DFT results

baddeleyite (ZrO$_{2}$), Ge–vacancy complex (Ge$_{Zr}$–v$_{O}$), charge +1, spin 1/2, on the O site with 3 Zr at a mean 2.09 Å, about C1 symmetry, nucleus: O with 1 Ge at 1.82 Å and 2 Zr at 2.07 to 2.18 Å, 1.82 Å from the atom with the most spin | HSE (remark: this charge is never the stable one) | ¹⁷O principal hyperfine coupling constant (smallest in magnitude) -31.0 MHz | ¹⁷O A-tensor eigenvalue of intermediate magnitude -31.3 MHz | oxygen-17 hyperfine interaction tensor eigenvalue farthest from zero -67.3 MHz | core spin-polarisation contribution to A$_{iso}$(¹⁷O) 9.18 MHz
β-ZrF$_{4}$(100) slab with one ZrF$_{4}$ unit added, reaction Zr(NMe2)4* → Zr(NMe2)4(g) at the added Zr atom (originally bonded to 6 F), A = 1.54 nm² per surface cell | rev-vdW-DF2//r2SCAN+rVV10 (remark: not checked against measurements; a state may be metastable) | etch product desorption energy 2.28 eV
Hf interstitial in a-Ta$_{40}$W$_{35}$Si$_{25}$, largest-void insertion with ionic relaxation, mean of the per-site values | r²SCAN (remark: a learned potential made the glass) | Bader partial charge of hafnium at rest, not at the saddle point 1.06 e | volume enclosed by the zero-flux surfaces around Hf at its equilibrium site 14.1 Å3 | local moment on the Hf atom at its resting site 0 μB | nearest-neighbour distance from Hf at its equilibrium position 2.54 Å
alpha-Al$_{2}$O$_{3}$ in R-3c, Al-site Tc (Tc$_{Al}$), charge +2, spin 1, about C1 symmetry, nucleus: Al with 6 O at 1.81 to 2.04 Å, 2.89 Å from the atom with the most spin | PBEsol on HSE06 geometries | quadrupole coupling constant C$_{Q}$(²⁷Al) -3.23 MHz | site spin magnetisation (Voronoi-cell integration) 0.005 electrons
bare TiC(100), ordered monolayer of the carboxylic acid C5H10O2 (R-COOH → RCOO* + ½ H2, R = butyl) | r2SCAN+rVV10 on rev-vdW-DF2 geometries (remark: not checked against measurements; a small difference, which magnifies errors) | ΔE per added molecule (3.57 → 4.29 molecules/nm², ΔE < 0 favorable) -1.1 eV | ΔE per added molecule (4.29 → 5.36 molecules/nm², ΔE < 0 favorable) -1.1 eV
AlN(0001) surface, elsewhere covered by H, reaction H2O(g) + C2H5* → OH* + C2H6(g) (exchange with a surface group; the molecule's H atom bonds to the surface group's C atom, and the rest of the molecule stays on the surface) at a surface Al atom, H on three top atoms in four, a neighbouring Al bears H, 1.00 nm² cell | r2SCAN+rVV10 (remark: its k-points omit Γ, so the gap may be too wide; the surface rearranged as it relaxed) | lowest unoccupied energy level of the product slab with respect to vacuum, without any gaseous by-product -3.53 eV
Ir in Fm-3m, randomly placed Re atoms on Ir sites, 12.0 per 100 lattice sites | GGA-PBEsol | r.m.s. atomic displacement √⟨u²⟩ relative to the lattice sites 0.03 Å | peak principal strain w.r.t. the perfect crystal of equal volume, any cell, error up to 2 percentage points 0.1 %
amorphous oxide with a metal composition of In:Ga:Zn = 4:1:1, O atom (bonded to 1 In, 1 Ga and 2 Zn; 2.77 Å from the defect) at an O vacancy with one H 2.6 Å away (charge -1; as H on metal; the missing O was bonded to 3 In and 1 Zn; the metals nearest to the vacant site are Ga at 1.7 Å, In at 1.7 Å, In at 2.5 Å, In at 2.9 Å and Zn at 3.2 Å) | LAK on r2SCAN geometries (remark: such values missed their lab check; a learned potential made the glass; metals trap two of the electrons, and in HSE06 such forms are almost never as stable as charge +1) | ¹⁷O C_Q -2.19 MHz
Ru in P6$_{3}$/mmc, ordered substitutional alloy with Zn occupying 1/16 of the Ru sites, cell formula Ru$_{15}$Zn, SG P-6m2, charge 0, tensile axis [0001], other σ$_{ij}$ = 0 | r²SCAN (remark: run without spin, though a magnetic state lies lower at the highest stress) | E$_{strain}$ at tensile strain ε = 1% 2.0 meV per atom | E$_{strain}$ at tensile strain ε = 2.5% 12.2 meV per atom | E$_{strain}$ at tensile strain ε = 5% 46.2 meV per atom | E$_{strain}$ at tensile strain ε = 7.5% 96.8 meV per atom | E$_{strain}$ at tensile strain ε = 10% 157.3 meV per atom | E$_{strain}$ at tensile strain ε = 12.5% 220.2 meV per atom
Ge(100)-(2×1):Cl with one Cl per dimer atom, etch step (*Ge)2GeCl2 + H2O(g) → (*Ge)GeCl2(OH) + *GeH (H2O breaking the Ge-Ge back bond; once the site has reacted with 1 Cl2), 1.28 nm² slab model | r2SCAN+rVV10 (remark: includes the strain of a crowded layer; the saddle covers only a later part of the step) | zero-point contribution to the activation barrier measured from the adsorbed reactant -0.14 eV | ZPE correction to the transition-state energy relative to the separated reactants -0.07 eV
gallium zinc oxide (amorphous, 5 Ga per 1 Zn), Zn atom (bonded to 5 O; to 4 O without the defect; 2.47 Å from the defect) at interstitial H (charge -1; as a hydroxyl; nearest metals Zn at 2.5 Å, Ga at 2.5 Å, Zn at 2.6 Å, Ga at 2.8 Å and Ga at 3.0 Å) | HSE06 on r2SCAN geometries (remark: such values missed their lab check; a learned potential made the glass; metals trap two of the electrons) | ⁶⁷Zn quadrupolar coupling constant C_Q 20.2 MHz
β-Si$_{3}$N$_{4}$(0001) covered with NH$_{2}$ (6.0 nm⁻²) and NH (6.0 nm⁻²), band of the Hf-N stretch of NH2 bonded to Hf (mixed with the rock of NH2 bonded to Hf and Si; one mode per cell) at the reacting site after the step N-HfCl3* + NH3 → N-HfCl2(NH2)* + HCl (earlier: HfCl4 binds at N-H and loses Cl as HCl), A$_{cell}$ = 1.5 nm² | r2SCAN+rVV10 (remark: such values missed their lab check in r2SCAN+rVV10; the product may have lower forms; less sure, as it couples to atoms that were held) | harmonic wavenumber 505 cm-1
the gas-phase dissociative ionization e⁻ + BMe2(CH2Ph) → BMe2⁺ + CH2Ph + 2 e⁻ | PBE0-D3(BJ)//ωB97X-D3(BJ) (remark: not checked against measurements) | E$_{th}$ (thermochemical, 0 K) 9.82 eV
amorphous oxide with a metal composition of In:Ga:Zn = 1:2:1, Ga atom (bonded to 4 O; 3.93 Å from the defect) at interstitial H (charge -1; as a hydroxyl; nearest metals Zn at 2.5 Å, Ga at 2.5 Å, Ga at 2.6 Å, Zn at 2.9 Å and Ga at 3.1 Å) | r²SCAN (remark: such values missed their lab check; a learned potential made the glass; it may ionize in a larger cell; metals trap two of the electrons, and in HSE06 such forms are almost never as stable as charge +1; includes a lasting rearrangement of the glass) | ⁷¹Ga NMR quadrupolar coupling parameter C_Q 18.5 MHz | EFG asymmetry parameter η 0.85
amorphous In-Ga-Zn oxide (In:Ga:Zn = 2:1:2), H atom (neighbours In at 1.79 Å (which has 5 O), In at 1.98 Å (5 O); nearest O at 2.47 and 2.52 Å) at an O vacancy with one H 3.8 Å away (charge 0; as H on metal; the missing O was bonded to 2 In and 1 Zn; the metals nearest to the vacant site are Zn at 1.6 Å, Ga at 1.8 Å, Zn at 2.2 Å, Zn at 3.1 Å and In at 3.1 Å) | r²SCAN (remark: a learned potential made the glass; this form is never the stable one in HSE06) | s-orbital spin population in the atom's PAW sphere 0.003 electrons
amorphous oxide with a metal composition of In:Ga:Zn = 1:4:1, Ga atom (bonded to 4 O; 2.33 Å from the defect) at interstitial H (charge -1; as a hydroxyl; nearest metals Ga at 2.3 Å, Zn at 2.6 Å, Ga at 2.6 Å, In at 2.8 Å and Zn at 2.9 Å) | r²SCAN (remark: such values missed their lab check; a learned potential made the glass; metals trap two of the electrons, and in HSE06 such forms are almost never as stable as charge +1; includes a lasting rearrangement of the glass) | ⁷¹Ga NMR quadrupolar coupling parameter C_Q 26.8 MHz | EFG asymmetry parameter η 0.24
O$_{2}$ on GaN(0001) carrying F at a 3:4 ratio to the top Ga atoms, molecular adsorption, coverage 0.95 nm⁻² | rev-vdW-DF2//r2SCAN+rVV10 (remark: not checked against measurements; the slab has an unscreened polarization field) | adsorption energy, defined as E(adsorbate/surface) − E(surface) − E(free adsorbate) -0.09 eV
the transition state of the gas-phase ligand exchange Nb(CH3)3Cl2 + BH3 → NbH(CH3)2Cl2 + BH2CH3, singlet path | ωB97X-D3(BJ) | length of the Nb-C bond being cleaved 2.17 Å | MBO(Nb–C) for the breaking bond 1.06 | length of the B-H bond being cleaved 1.20 Å | MBO(B–H) for the breaking bond 0.91 | length of the forming Nb–H bond 2.77 Å | Mayer bond order of the incipient Nb···H bond 0.07
CuInP$_{2}$S$_{6}$-type monolayer of CuAlP$_{2}$S$_{6}$, relaxed from a polar starting point, upward polarization | r2SCAN+rVV10 (remark: not checked against measurements; another form is lower than the polar one) | shortest Al–S bond length for 6-coordinate Al 2.38 Å | d$_{max}$(Al–S) for 6-coordinated Al 2.54 Å | Cu–S bond distance, Cu coordination number 3 2.21 Å
F diffusion in fcc Cu along the Σ3 (111) symmetric tilt grain boundary with tilt axis [1-10] | GGA-PBEsol (remark: the same calculation in r2SCAN missed its lab check) | vacancy-mediated migration barrier of substitutional F on Cu sites along [1-10], as an F–vacancy pair 0.97 eV | vacancy-mediated migration barrier of substitutional F on Cu sites along [11-2], as an F–vacancy pair 0.97 eV | activation energy for migration of interstitial F along [1-10] 0.25 eV | activation energy for migration of interstitial F along [11-2] 0.25 eV
polar orthorhombic (Pca21) HfO2 with Y on 6.25% of the cation sites and compensating vacancies on 1.56% of the O sites, (111) film at +3% biaxial strain, one quasi-random Hf30Y2O63 cell, uniform polarization reversal through the tetragonal structure | HSE06 on r2SCAN+rVV10 geometries (remark: not checked against measurements; the tetragonal structure is no minimum here, so the path may pass by others) | ferroelectric switching barrier 33.9 meV per formula unit
otherwise passivated Si(001)-(2×1):H surface, reaction Ga(CH3)2* + H* → GaCH3* + CH4(g) (elimination from an adsorbed fragment; the group's CH3 leaves with the other site's H, and its Ga atom bonds to that site) at the two atoms of one dimer (Si-Ga(CH3)2 and Si-H), lateral cell size 2.36 nm² | r2SCAN+rVV10 (remark: not checked against measurements) | ΔE$_{rxn}$ (to separated products) 0.90 eV | energy change to the adsorbed products, before desorption 0.70 eV | E$_{des}$ of the gas-phase product 0.19 eV
indium zinc oxide (amorphous, 1 In per 3 Zn), Zn atom (bonded to 4 O; 3.51 Å from the defect) at an O vacancy with one H 2.5 Å away (charge -1; as H on metal; the missing O was bonded to 1 In and 3 Zn; the metals nearest to the vacant site are Zn at 1.5 Å, Zn at 1.7 Å, In at 2.1 Å, Zn at 2.1 Å and Zn at 3.1 Å) | r²SCAN (remark: such values missed their lab check; a learned potential made the glass; it may ionize in a larger cell; metals trap two of the electrons, and in HSE06 such forms are almost never as stable as charge +1) | ⁶⁷Zn quadrupolar coupling constant C_Q 19.5 MHz | EFG asymmetry parameter η 0.47
gas-phase dissociative ionization e⁻ + ScCl2(OtBu) → ScCl(OtBu)⁺ + Cl + 2 e⁻ | PBE0-D3(BJ)//ωB97X-D3(BJ) (remark: not checked against measurements) | E$_{th}$ (thermochemical, 0 K) 11.36 eV
NbAs in I41md, free-standing 0.68 nm thick (112) film, 6 atomic layers, unlike faces with the top one Nb-terminated, with 3.2 Cl atoms/nm² adsorbed in an ordered layer on the top face, 300 K, current along [1-10] | RPBE on rescaled r2SCAN geometries (remark: not checked against measurements; functionals differ widely on its moments; very sensitive to the Fermi level) | ballistic conductance per unit width G/W 1.15 G₀/nm | area-specific ballistic conductance G$_{bal}$/A 0.130 ×10¹⁵ S/m² | per-area ballistic conductance ratio (G/A)/(G/A)_bulk 2.16 | relative conductivity σ/σ$_{bulk}$ (constant-τ approximation, same τ for both) 0.758 | G↑/(G↑ + G↓) in the ballistic limit (↑ = majority spin) 52 %
SiH$_{2}$I$_{2}$ adsorbed on Si-terminated CoSi$_{2}$(111) precovered with 3.4 (EtCp) per nm², lateral cell area: 1.49 nm² | rev-vdW-DF2 (remark: this method missed its lab check on clean surfaces; the layer has a lower arrangement that the search missed) | energy of adsorption (negative = exothermic) -0.48 eV
interstitial B at the coincidence interface of tetragonal MoSi2(110) with Ru(0001), one solute atom per 1.24 nm², matched at 7:19 surface cells, rotated by 4.2°, Ru strained by 1.6% and 1.3% | r²SCAN (remark: this method missed its lab check; an idealized interface, with no sites tried inside the Ru; the conductor would break within itself first) | Rice-Wang change in work of separation per solute atom, solute on the Ru fracture surface (negative if embrittling) -0.58 eV | work of separation with solute minus that without, per area (solute on the Ru side of the fracture) -0.08 J/m²
amorphous oxide with a metal composition of In:Ga:Zn = 2:1:3, O atom (bonded to 1 In and 3 Zn; 3.72 Å from the defect) at interstitial H (charge +1; as a hydroxyl; nearest metals Zn at 2.4 Å, In at 2.5 Å, Zn at 2.7 Å, In at 2.7 Å and Ga at 3.0 Å) | r²SCAN (remark: such values missed their lab check; a learned potential made the glass; includes a lasting rearrangement of the glass) | ¹⁷O C_Q 3.21 MHz | EFG asymmetry parameter η 0.52
the reaction NiHCl* + H* → NiCl* + H2* on Al-terminated NiAl(100) | optB88-vdW//rev-vdW-DF2 (remark: the same calculation in rev-vdW-DF2 missed its lab check; no saddle was found on the path) | maximum energy along the proposed reaction path, relative to the separately adsorbed reactants 1.24 eV
gaseous Nb(SiMe3)Cl4, name: tetrachloro(trimethylsilyl)niobium | ωB97X-D3(BJ) | Nb-Si internuclear distance 2.633 Å | shortest distance from the central niobium atom to a ligand chlorine atom 2.263 Å | maximum centre-to-ligand Nb–Cl distance 2.302 Å | minimum bond angle θ(Cl–Nb–Cl) 94 deg | max. bond angle Cl-Nb-Cl 159 deg | smallest chlorine–niobium–silicon angle 78 deg
indium gallium oxide (amorphous, 1 In per 5 Ga), O atom (neighbours Ga at 1.86 Å (which has 4 O), Ga at 1.88 Å (4 O), Ga at 1.96 Å (3 O); 2.9 Å from the defect) at an O vacancy (charge 0; the missing O was bonded to 3 Ga; nearest metals Ga at 1.4 Å, Ga at 1.5 Å, Ga at 2.3 Å, Ga at 2.7 Å and Ga at 3.4 Å), broadening = 1 eV, energy calibrated to expt. ZnO peak | r2SCAN with a full core hole (remark: such values missed their lab check; a learned potential made the glass; includes a lasting rearrangement of the glass) | O K-edge onset energy (σ = 0.25 Mb) 533.06 eV | intensity-weighted mean energy of the O K-edge absorption (528–548 eV) 538.62 eV | photon energy of the 1st of 3 absorption maxima at the oxygen K edge 535.1 eV | O K-edge XAS peak position (peak 2 of 3) 537.4 eV | position of the 3rd of 3 oxygen K-edge X-ray absorption peaks 546.1 eV
lone Co adatom on the Ga-alloyed Al(111) surface, with Ga in 25% of top-layer sites | transition-state theory on RPBE with r2SCAN+rVV10's prefactor (remark: not checked against measurements; the adatom is metastable, as it's lower once it enters or rearranges the surface; functionals disagree on its spin; the added element's arrangement is assumed) | per-path rate constant for hopping in the lowest-barrier direction at 25 °C 2.6e+06 s⁻¹ | per-path rate constant for hopping in the lowest-barrier direction at 100 °C 4.5e+07 s⁻¹ | per-path rate constant for hopping in the lowest-barrier direction at 250 °C 1.2e+09 s⁻¹ | per-path rate constant for hopping in the lowest-barrier direction at 400 °C 7.1e+09 s⁻¹